- charge-compensated Gd-doped tetragonal ZrO2 (P42/nmc) with Gd on 6.25% of cation sites and vacancies on 1.56% of O sites, epitaxially strained to the (111) plane of the polar phase at 0% biaxial strain, in its own lowest-energy orientation, single Zr30Gd2O63 SQS: r²SCAN+rVV10 effective coordination of Gd atoms 7.8, d_mean(Gd), bond length 2.344 Å, effective coordination of Zr atoms 6.7, d_mean(Zr), bond length 2.156 Å, effective coordination of O atoms 3.4, d_mean(O), bond length 2.165 Å
- P21/c HfO2 with 6.25% of the cations replaced by Gd and 6.25% by Ta, zero stress, one Hf28Gd2Ta2O64 special quasirandom structure (SQS): r²SCAN+rVV10 effective coordination of Gd atoms 6.8, d_mean(Gd), bond length 2.274 Å, effective coordination of Hf atoms 6.7, d_mean(Hf), bond length 2.127 Å, effective coordination of Ta atoms 6.6, d_mean(Ta), bond length 2.044 Å
- Gd,Ti-codoped t-ZrO2 (P42/nmc) with 12.5% Gd and 6.25% Ti on the cation sublattice and 3.12% of O sites vacant for charge compensation, zero stress, one Zr26Gd4Ti2O62 special quasirandom structure (SQS): r²SCAN+rVV10 effective coordination of Gd atoms 7.8, d_mean(Gd), bond length 2.358 Å, effective coordination of Zr atoms 6.8, d_mean(Zr), bond length 2.157 Å, effective coordination of Ti atoms 4.7, d_mean(Ti), bond length 1.919 Å
- anatase-type TiO2 containing 1 oxygen vacancy and 2 Ti-site Gd for every 8 formula units, most favorable arrangement found, P1 symmetry, no external stress: r²SCAN+rVV10 (remark: not checked against measurements; the anatase cell is probably only metastable; the anatase cell is partly reconstructed) Gd-site ECoN 7.3, greatest distance of any Gd atom from its ideal site 1.15 Å, greatest distance of any O atom from its ideal site 1.51 Å
- Pca21-phase ZrO2 doped with 6.25% Gd and 3.12% Ge (cation-site basis) and containing 1.56% compensating O vacancies (O-site basis), zero stress, one Zr29Gd2GeO63 special quasirandom structure (SQS): r²SCAN+rVV10 effective coordination of Gd atoms 6.8, d_mean(Gd), bond length 2.299 Å, effective coordination of Zr atoms 6.5, d_mean(Zr), bond length 2.141 Å, effective coordination of Ge atoms 4.0, d_mean(Ge), bond length 1.805 Å
- charge-compensated Gd-doped tetragonal Hf0.5Zr0.5O2 (P42/nmc) with Gd on 6.25% of cation sites and vacancies on 1.56% of O sites, epitaxially strained to the (001) plane of the polar phase at -1% biaxial strain, in its own lowest-energy orientation, single Hf15Zr15Gd2O63 SQS: r²SCAN+rVV10 (remark: the tetragonal cell is distorted, and is tetragonal only on average) effective coordination of Gd atoms 7.7, d_mean(Gd), bond length 2.357 Å, effective coordination of Hf atoms 6.3, d_mean(Hf), bond length 2.115 Å, effective coordination of Zr atoms 6.8, d_mean(Zr), bond length 2.158 Å
- monoclinic (P21/c) Hf0.5Zr0.5O2 with Gd on 12.5% of the cation sites and compensating vacancies on 3.12% of the O sites, clamped to the polar phase's (001) plane at -2% biaxial strain, in its own lowest orientation, one quasi-random Hf14Zr14Gd4O62 cell: r²SCAN+rVV10 effective coordination of Gd atoms 6.6, d_mean(Gd), bond length 2.292 Å, effective coordination of Hf atoms 6.4, d_mean(Hf), bond length 2.101 Å, effective coordination of Zr atoms 6.5, d_mean(Zr), bond length 2.118 Å
- Pca21-phase HfO2 doped with 6.25% Gd and 3.12% Ti (cation-site basis) and containing 1.56% compensating O vacancies (O-site basis), zero stress, one Hf29Gd2TiO63 special quasirandom structure (SQS): r²SCAN+rVV10 effective coordination of Gd atoms 6.8, d_mean(Gd), bond length 2.299 Å, effective coordination of Hf atoms 6.7, d_mean(Hf), bond length 2.129 Å, effective coordination of Ti atoms 5.6, d_mean(Ti), bond length 1.987 Å
- P21/c-phase Hf0.5Zr0.5O2 with 3.12% of cation sites Gd, 3.12% of cation sites Ga and 1.56% of O sites vacant to compensate charge, zero stress, one Hf15Zr15GdGaO63 special quasirandom structure (SQS): r²SCAN+rVV10 effective coordination of Gd atoms 6.8, d_mean(Gd), bond length 2.280 Å, effective coordination of Hf atoms 6.7, d_mean(Hf), bond length 2.129 Å, effective coordination of Zr atoms 6.6, d_mean(Zr), bond length 2.133 Å
- HfO2:(Gd,Ta) in the polar Pca2₁ phase, on 12.5% and 12.5% of cation sites respectively, zero stress, one Hf24Gd4Ta4O64 special quasirandom structure (SQS): r²SCAN+rVV10 effective coordination of Gd atoms 6.7, d_mean(Gd), bond length 2.283 Å, effective coordination of Hf atoms 6.7, d_mean(Hf), bond length 2.134 Å, effective coordination of Ta atoms 6.4, d_mean(Ta), bond length 2.038 Å
- O-deficient, Gd-doped monoclinic ZrO2 (P21/c), 18.8% of cation sites holding Gd and 4.69% of O sites empty for charge neutrality, zero stress, one Zr26Gd6O61 special quasirandom structure (SQS): r²SCAN+rVV10 effective coordination of Gd atoms 6.6, d_mean(Gd), bond length 2.314 Å, effective coordination of Zr atoms 6.4, d_mean(Zr), bond length 2.133 Å, effective coordination of O atoms 3.3, d_mean(O), bond length 2.155 Å
- Gd,Ge-codoped t-Hf0.5Zr0.5O2 (P42/nmc) with 6.25% Gd and 3.12% Ge on the cation sublattice and 1.56% of O sites vacant for charge compensation, zero stress, one Zr15Hf14Gd2GeO63 special quasirandom structure (SQS): r²SCAN+rVV10 effective coordination of Gd atoms 7.9, d_mean(Gd), bond length 2.346 Å, effective coordination of Hf atoms 6.8, d_mean(Hf), bond length 2.148 Å, effective coordination of Zr atoms 6.5, d_mean(Zr), bond length 2.143 Å
- HfO2:Gd (Pca2₁, 6.25% cation-site substitution, 1.56% of O sites vacant for charge balance), (111) film, +3% biaxial strain, one Hf30Gd2O63 SQS: r²SCAN+rVV10 effective coordination of Gd atoms 6.5, d_mean(Gd), bond length 2.317 Å, effective coordination of Hf atoms 6.4, d_mean(Hf), bond length 2.136 Å, effective coordination of O atoms 3.3, d_mean(O), bond length 2.144 Å
- antipolar orthorhombic (Pbca) ZrO2 with Gd on 6.25% of the cation sites, Ce on 3.12% of the cation sites and compensating vacancies on 1.56% of the O sites, stress-free, one quasi-random Zr29Gd2CeO63 cell: r²SCAN+rVV10 effective coordination of Gd atoms 6.8, d_mean(Gd), bond length 2.311 Å, effective coordination of Zr atoms 6.7, d_mean(Zr), bond length 2.147 Å, effective coordination of Ce atoms 6.7, d_mean(Ce), bond length 2.284 Å
- Gd,Ge-codoped t-HfO2 (P42/nmc) with 12.5% Gd and 6.25% Ge on the cation sublattice and 3.12% of O sites vacant for charge compensation, zero stress, one Hf26Gd4Ge2O62 special quasirandom structure (SQS): r²SCAN+rVV10 (remark: the tetragonal cell is distorted, and is tetragonal only on average) effective coordination of Gd atoms 7.6, d_mean(Gd), bond length 2.355 Å, effective coordination of Hf atoms 6.6, d_mean(Hf), bond length 2.134 Å, effective coordination of Ge atoms 4.0, d_mean(Ge), bond length 1.786 Å